Simulation summary

perovskite bismuth indate [Pna21, No. 33] was studied in r²SCAN, where its phonon frequency ω of the mode with the highest Raman intensity equals 99 cm^-1, its strongest Raman peak area as % of total spectral area equals 20, its scattering efficiency per unit path length and solid angle of the strongest Raman peak equals 410 ×10⁻⁹ per cm per sr, its Raman efficiency summed over all modes equals 2000 ×10⁻⁹ per cm per sr and its Tr(ε_∞)/3 equals 5.44. Sc2S3 (scandium sesquisulfide) [Fddd, No. 70] was studied in r²SCAN, where its phonon frequency ω of the mode with the highest Raman intensity equals 269 cm^-1, its strongest Raman peak area as % of total spectral area equals 33, its scattering efficiency per unit path length and solid angle of the strongest Raman peak equals 860 ×10⁻⁹ per cm per sr, its Raman efficiency summed over all modes equals 2600 ×10⁻⁹ per cm per sr and its Tr(ε_∞)/3 equals 7.08. Within r²SCAN, columbite-type magnesium metavanadate is found to have a phonon frequency ω of the mode with the highest Raman intensity of 606 cm^-1, a strongest Raman peak area as % of total spectral area of 33, a scattering efficiency per unit path length and solid angle of the strongest Raman peak of 3000 ×10⁻⁹ per cm per sr, a Raman efficiency summed over all modes of 9100 ×10⁻⁹ per cm per sr and a Tr(ε_∞)/3 of 5.60. Within r²SCAN, SrZrTeO6 [P312, No. 149] is found to have a phonon frequency ω of the mode with the highest Raman intensity of 688 cm^-1, a strongest Raman peak area as % of total spectral area of 41, a scattering efficiency per unit path length and solid angle of the strongest Raman peak of 200 ×10⁻⁹ per cm per sr, a Raman efficiency summed over all modes of 480 ×10⁻⁹ per cm per sr and a Tr(ε_∞)/3 of 3.41. the magnesium indium titanium oxide MgIn2TiO6 [R3, No. 146] was studied in r²SCAN, where its phonon frequency ω of the mode with the highest Raman intensity equals 262 cm^-1, its strongest Raman peak area as % of total spectral area equals 15, its scattering efficiency per unit path length and solid angle of the strongest Raman peak equals 110 ×10⁻⁹ per cm per sr, its Raman efficiency summed over all modes equals 730 ×10⁻⁹ per cm per sr and its Tr(ε_∞)/3 equals 4.54. Within r²SCAN, Si3As4 [P-43m] is found to have a phonon frequency ω of the mode with the highest Raman intensity of 200 cm^-1, a strongest Raman peak area as % of total spectral area of 43, a scattering efficiency per unit path length and solid angle of the strongest Raman peak of 24000 ×10⁻⁹ per cm per sr, a Raman efficiency summed over all modes of 56000 ×10⁻⁹ per cm per sr and a Tr(ε_∞)/3 of 13.40. Within r²SCAN, zircon-type calcium chromate(VI) is found to have a phonon frequency ω of the mode with the highest Raman intensity of 938 cm^-1, a strongest Raman peak area as % of total spectral area of 37, a scattering efficiency per unit path length and solid angle of the strongest Raman peak of 390 ×10⁻⁹ per cm per sr, a Raman efficiency summed over all modes of 1000 ×10⁻⁹ per cm per sr and a Tr(ε_∞)/3 of 3.41. Within r²SCAN+rVV10 and r²SCAN, the yttrium aluminum selenide YAlSe3 [Ama2, No. 40] is found to have a phonon frequency ω of the mode with the highest Raman intensity of 74 cm^-1, a strongest Raman peak area as % of total spectral area of 38, a scattering efficiency per unit path length and solid angle of the strongest Raman peak of 980 ×10⁻⁹ per cm per sr, a Raman efficiency summed over all modes of 2600 ×10⁻⁹ per cm per sr and a Tr(ε_∞)/3 of 5.23. Within r²SCAN, BaSrMgTeO6 [F-43m, No. 216] is found to have a phonon frequency ω of the mode with the highest Raman intensity of 753 cm^-1, a strongest Raman peak area as % of total spectral area of 66, a scattering efficiency per unit path length and solid angle of the strongest Raman peak of 230 ×10⁻⁹ per cm per sr, a Raman efficiency summed over all modes of 350 ×10⁻⁹ per cm per sr and a Tr(ε_∞)/3 of 3.60. NbOBr3 (niobium(V) oxybromide) [P-421m, No. 113] was studied in r²SCAN+rVV10 and r²SCAN, where its phonon frequency ω of the mode with the highest Raman intensity equals 619 cm^-1, its strongest Raman peak area as % of total spectral area equals 48, its scattering efficiency per unit path length and solid angle of the strongest Raman peak equals 5700 ×10⁻⁹ per cm per sr, its Raman efficiency summed over all modes equals 12000 ×10⁻⁹ per cm per sr and its Tr(ε_∞)/3 equals 4.63. Within r²SCAN, BaSc2O(BO3)2 [R32, No. 155] is found to have a phonon frequency ω of the mode with the highest Raman intensity of 295 cm^-1, a strongest Raman peak area as % of total spectral area of 16, a scattering efficiency per unit path length and solid angle of the strongest Raman peak of 25 ×10⁻⁹ per cm per sr, a Raman efficiency summed over all modes of 160 ×10⁻⁹ per cm per sr and a Tr(ε_∞)/3 of 2.64. Within r²SCAN+rVV10 and r²SCAN, SbSeS5 [P1] is found to have a phonon frequency ω of the mode with the highest Raman intensity of 286 cm^-1, a strongest Raman peak area as % of total spectral area of 11, a scattering efficiency per unit path length and solid angle of the strongest Raman peak of 2400 ×10⁻⁹ per cm per sr, a Raman efficiency summed over all modes of 21000 ×10⁻⁹ per cm per sr and a Tr(ε_∞)/3 of 5.77.